{"formula": "NiSi (nickel monosilicide)", "sg": "Pnma, orthorhombic", "case": "Br diffusing interstitially, stable configuration: substitutional Br on the Si sublattice plus the ejected Si atom", "xc": "RPBE on rescaled r²SCAN geometries", "remark": "not checked against measurements; the small cell strains the interstitial, raising its energy; the small cell strains the saddle, raising its energy; reaching this path from the most stable site may cost more", "migration barrier for diffusion along [010] (without zero-point energy) [eV]": 1.89, "migration barrier for diffusion along [010] (with zero-point energy from r2SCAN) [eV]": 1.89}
{"formula": "protolytic elimination of HF from RhF6 + H2O2 to form Rh(OOH)F5 in the gas phase", "xc": "PW6B95-D3(BJ)//ωB97X-D3(BJ)", "remark": "the same calculation in ωB97M-V missed its lab check on activation energies; part of the path wasn't followed, so the barrier may be higher", "activation enthalpy at 298 K (from separated reactants, quartet path) [kJ/mol]": -107.0}
{"formula": "clean (111) surface of Cu", "case": "reaction AlMe* → Al* + Me* (further dissociation; following AlMe3 → AlMe2* + Me* and then AlMe2* → AlMe* + Me*; the grafted Al is bonded to three Cu of the surface), 0.88 nm² supercell", "xc": "r²SCAN+rVV10", "zero-point correction to the activation barrier [eV]": -0.04, "zero-point correction to the reaction energy [eV]": -0.03}
{"formula": "otherwise clean InN(10-10) surface", "case": "reaction SiH3* + H* → SiH2* + H2(g) (elimination from an adsorbed fragment; the group's H leaves with the other site's H) at two bonded surface atoms (In-H and N-SiH3), 1.61 nm² supercell", "xc": "r²SCAN+rVV10", "zero-point correction to the reaction energy (to the separated products) [eV]": -0.17}
{"formula": "amorphous HfO2 with 6.7 OH per nm²", "case": "surface Hf atom (bonded to 6 O, and to N of the adsorbate; 3.1 Å below the adsorbate-free surface's top heavy atom; one of 2 alike) beside intact adsorbed NH, coverage 0.84 per nm²", "xc": "HSE06 ΔSCF on r²SCAN+rVV10 geometries", "remark": "its lab check passed, but had no case like this; one small patch, and a learned potential made the glass; a bond of the surface opens; less sure for a transition metal in a compound", "core-level Hf 4f7/2 binding-energy shift (relative to the substrate's own line) [eV]": 0.06}
{"formula": "TaC", "sg": "Fm-3m", "case": "He migration by the interstitial mechanism, under 1 bar of He, as if the solution stayed dilute and no compound formed", "xc": "PBEsol + harmonic transition-state theory on rescaled r²SCAN geometries and vibrations", "remark": "not checked against measurements; the barrier differs much at the rougher settings that chose the path", "log10 of the permeability in atoms/(m s) (100 °C)": -73.6, "log10 of the permeability in atoms/(m s) (400 °C)": -33.5, "log10 of the permeability in atoms/(m s) (800 °C)": -15.0}
{"formula": "monoclinic gallium oxide", "case": "vacancy–C complex (V_O–C_O), O sites: CN = 4 to Ga, d_avg = 2.01 Å, and CN = 3 to Ga, d_avg = 1.87 Å, M = 1 μB (q = +3), 0 μB (q = +2)", "xc": "r²SCAN + one-dimensional multiphonon theory with HSE06 coupling", "remark": "one charge is never the lowest (negative U); the pair isn't bound at some charges; other routes probably dominate; depends on where the coupling is taken; such values missed their lab check badly, and real capture can be far faster", "direct multiphonon capture cross-section at 300 K (electron capture at charge +3) [cm²]": 5e-19}
{"formula": "Cl dopant at the O site of amorphous Ga-Zn-O with cation ratio Ga:Zn = 1:1", "case": "3-fold O site, pre-defect distances 1.84/1.89 Å to Ga and 1.91 Å to Zn", "xc": "HSE06 (relaxed in HSE06)", "remark": "a learned potential made the glass; not checked against measurements; one site in one model; includes a lasting rearrangement of the glass", "Fermi level, counted upwards from the conduction band minimum, at which the ion takes two electrons and parts into a neutral O vacancy and a distant ion (charge +1) [eV]": 0.02}
{"formula": "Nb_n cluster (n = 2) on silylated α-cristobalite SiO2(101) (OSiMe3 coverage 2.4 nm⁻², OH coverage 2.4 nm⁻²)", "case": "lowest-energy flat-lying configuration", "xc": "r²SCAN+rVV10", "remark": "may include a change of the surface itself; an atom lies within the surface; the flat form isn't level", "shortest Nb-Nb distance within the cluster [Å]": 2.11, "shortest distance to a surface H atom [Å]": 2.20, "net Bader charge on the cluster [e]": 0.60, "net Hirshfeld spin moment on the cluster [μB]": 0.0, "adhesion energy against the free cluster frozen in this shape (positive if bound) [eV]": 1.48}
{"formula": "a-In–Ga–Zn–O with cation ratio In:Ga:Zn = 2:3:1", "case": "Ga atom (bonded to 4 O at 1.82 to 1.87 Å), pristine, quenched model 6", "xc": "r2SCAN", "remark": "such values missed their lab check; a learned potential made the glass", "quadrupole coupling C_Q of ⁷¹Ga [MHz]": 11.9, "field-gradient asymmetry η": 0.44}
{"formula": "gas-phase reaction CH3CH2N(CH3)CH3 → HN(CH3)2 + C2H4", "xc": "RPBE//PBE0-D3(BJ)", "remark": "the same calculation in ωB97M-V missed its lab check on main-group barriers", "activation enthalpy at 298 K (one step) [kJ/mol]": 247.8}
{"formula": "Hf0.5Zr0.5O2, tetragonal, S.G. P42/nmc, 12.5% of cation sites occupied by Ti", "case": "epitaxial constraint: polar phase (111), biaxial strain -2%, orientation of lowest energy for this phase, 1 SQS, Hf14Zr14Ti4O64", "xc": "r²SCAN+rVV10", "remark": "the tetragonal cell is distorted, and is tetragonal only on average", "volume per cation site [Å³]": 33.00, "mean in-plane stress (positive if tensile) [GPa]": -3.0}
{"formula": "initially bare Si(100), with buckled dimers (p(2×2)), after adsorbing 13.5 F per nm²", "case": "1.18 nm² cell", "xc": "RPBE//r²SCAN+rVV10", "remark": "a rebuilt layer, which a real surface needn't reach; r2SCAN+rVV10 missed its lab check on level shifts", "shift of the vacuum level from the unmodified surface (against the potential deep in the slab) [eV]": 1.06}
{"formula": "Ta2C (tantalum hemicarbide)", "sg": "P-3m1, trigonal", "case": "one F atom captured by the Ta monovacancy", "xc": "r²SCAN+rVV10 on rescaled r²SCAN geometries", "remark": "not checked against measurements", "log10 of the vacancies per host atom needed to trap half of the F (100 °C)": -40.1, "log10 of the vacancies per host atom needed to trap half of the F (400 °C)": -22.5, "log10 of the vacancies per host atom needed to trap half of the F (800 °C)": -14.4}
{"formula": "In vacancy near the interface of HfO2 on In-terminated InAs(001)", "case": "0.2 Å into the InAs from interface 2, the lower cation-terminated (001) face of InAs against HfO2, at a site bonded to 2 As + 3 O, Fermi level at the VBM of InAs, against tetragonal In", "xc": "r2SCAN", "remark": "one site in one model; includes a wider rearrangement of the stack; the defect moves or rebonds away from this site; not converged with the cell's size; not checked against measurements", "formation energy (charge +1) [eV]": 2.07, "formation energy (charge -3) [eV]": 3.30}
{"formula": "N_O near the SiO2/GaN polar-face interfaces", "case": "2.6 Å deep in a-SiO2 on N-face GaN (000-1), interface 2, 2 Si neighbours", "xc": "HSE06", "remark": "one site in one model; this method missed its lab check", "isotropic N-14 hyperfine coupling of the atom with the most spin (charge state 0) [MHz]": 35.1}
{"formula": "SiC (silicon carbide)", "sg": "F-43m, cubic", "case": "strained along the (111) plane normal, no lateral cell relaxation", "xc": "PBEsol", "true tensile stress (at 18% tensile strain) [GPa]": 46.3}
{"formula": "ZnInGaO4 (indium gallium zinc oxide)", "sg": "R3m, rhombohedral", "case": "H interstitial (H_i), modeled as ordered, q = +1 defects at 1E20/cm³, 300 K, single-mode relaxation-time approximation, no phonon scattering by electrons or holes", "xc": "HSE06 (partly with r²SCAN force constants) + T-matrix and Boltzmann transport", "remark": "the same calculation in r2SCAN missed its lab check on dopants that give free carriers; the defect's scattering is probably a little low; the real, disordered material conducts heat much less well; rough, as an atom is too loosely held to be harmonic", "phonon mean free path (below which 50% of the heat is carried) [nm]": 200}
{"formula": "HfN(100) surface step HfNI3(a) → HfI3(a) + N(a) (Hf/N-terminated face)", "xc": "RPBE//rev-vdW-DF2", "remark": "further bonds break past the saddle", "activation barrier from the adsorbed reactant [eV]": 3.34}
{"formula": "the gas-phase ligand exchange Ti(N(CH3)2)2Cl2 + SiH3N(CH3)2 → Ti(N(CH3)2)3Cl + SiH3Cl", "xc": "ωB97X-D3(BJ)", "Ti-Cl distance (reacting bond in the first reactant) [Å]": 2.23, "Ti-Cl Mayer bond order (reacting bond in the first reactant)": 1.03, "Hirshfeld charge on the Ti in the first reactant [e]": 0.45, "Si-N distance (reacting bond in the second reactant) [Å]": 1.72, "Si-N Mayer bond order (reacting bond in the second reactant)": 1.11, "Hirshfeld charge on the Si in the second reactant [e]": 0.34}
{"formula": "Ge dangling bond (backed by two Si and one Ge) with added OH near the interface of SiO2 on relaxed Si0.75Ge0.25(001)", "case": "0.9 angstroms inside the Si0.75Ge0.25 from interface 1", "xc": "r2SCAN", "remark": "one site in one model; the site was built around H, so may be tight; a lower structure may be missing; not checked against measurements", "passivation reaction energy (negative if exothermic) exchanging atoms with O2 molecules and H2 molecules (Fermi level at mid-gap of Si0.75Ge0.25) [eV]": -3.46, "passivation reaction energy (negative if exothermic) from H2O, releasing 1/2 H2 (Fermi level at mid-gap of Si0.75Ge0.25) [eV]": -0.98}
{"formula": "amorphous In-Ga mixed oxide with a molar In-to-Ga ratio of 1:2", "case": "Ga atom (bonded to 5 O; 2.64 Å from the defect) at an O vacancy holding two H (charge +2; as one H on metal and a hydroxyl; the missing O was bonded to 3 Ga; nearest metals Ga at 1.8 Å, Ga at 2.3 Å, Ga at 2.7 Å, Ga at 3.0 Å and Ga at 3.0 Å)", "xc": "HSE06 on r²SCAN geometries", "remark": "such values missed their lab check; a learned potential made the glass; the sign means little, as η is near 1", "quadrupole coupling C_Q of ⁷¹Ga [MHz]": 8.7}
{"formula": "a-In2O3", "case": "O atom (bonded to 4 In; 3.28 Å from the defect) at an O vacancy (charge +2; the missing O was bonded to 3 In; nearest metals In at 2.3 Å, In at 2.3 Å, In at 2.6 Å, In at 3.0 Å and In at 3.5 Å)", "xc": "LAK on r²SCAN geometries", "remark": "such values missed their lab check; a learned potential made the glass; includes a lasting rearrangement of the glass", "quadrupole coupling C_Q of ¹⁷O [MHz]": 1.94}
{"formula": "HfSiO4", "sg": "I41/amd", "case": "Ge on Hf's site, charge +1, spin 1/2, about C1 symmetry, nucleus: O with 1 Si at 1.64 Å and 2 Hf at 2.15 to 2.24 Å, 2.53 Å from the atom with the most spin", "xc": "HSE06", "isotropic ¹⁷O hyperfine coupling a [MHz]": -18.1, "axial ¹⁷O hyperfine coupling b (A∥ = a + 2b) [MHz]": -19.1, "quadrupole coupling eQVzz/h of ¹⁷O [MHz]": 2.21, "field-gradient asymmetry η": 0.83, "net spin on the atom (in its Voronoi cell) [electrons]": 0.109, "net s spin on the atom (in its PAW sphere) [electrons]": 0.003}